Calculated properties

According to r2SCAN, a neutral gold vacancy (V$_{Au}$) in In$_{2}$AuNa$_{3}$ (space group Fd$\bar{3}$m) (24-atom host supercell) has a mean density of states in a window of roughly ±0.4 eV centred on E$_{F}$ of 0.338 states/eV per atom.